Calculations on the orthorhombic Ni5Ge (010) surface (Cmmm, No. 65) (slab thickness = 20.7 Å) with hybrid DFT (HSE06) yield a calculated band-gap energy of 0.00 eV. Calculations on an In-for-Hf substitution in monoclinic HfGeO4 (hafnium germanate) (C2/c, No. 15) (1 in every 4 substituted) with hybrid DFT (HSE06) (remark: doubtful: a hybrid seldom loses a moment, so this one has probably kept a false state from its start) yield a calculated widest band gap in the vicinity of the Fermi level of 5.338 eV, a calculated HOMO-LUMO energy gap ΔEHL of 0.000 eV, a total magnetic moment per cell of 0.000 Bohr magnetons and a maximum spin magnetic moment on a single atom of 0.000 Bohr magnetons. With hybrid DFT (HSE06), we obtain for an Ag-for-Mo substitution in tetragonal TiWMo2Si8 (P4/mmm, No. 123) (1 in every 8 substituted) a substitutional energy of 4.56 eV. With DFT (PBEsol), we obtain for an As-for-Sb substitution in hexagonal Zr5Sb3Se (P63/mcm, No. 193) (1 in every 12 substituted) a density of states N(E) averaged over approximately EF ± 0.4 eV of 0.578 states/eV per atom.